Calculations on La4FeOsRh2Si8 in Cm with DFT (r2SCAN) yield a mean separation ⟨d⟩ between iron and its 4 closest neighbors of 2.332 Å and a mean separation ⟨d⟩ between osmium and its 4 closest neighbors of 2.413 Å.